Calculated properties

Task: estimate the B3LYP-D4/C-PCM with no outer waters result for Ga(C5H7O2)2(H2O)2⁺ (aq) (octahedral, singlet, ligand bound by 4 carbonyl O; ligand, in any protonation state: acetylacetonate).
Answer: shortest bond length from Ga to the ligand's carbonyl O 1.936 Å, longest bond length from Ga to the ligand's carbonyl O 1.952 Å and Ga–OH2 bond length 2.080 Å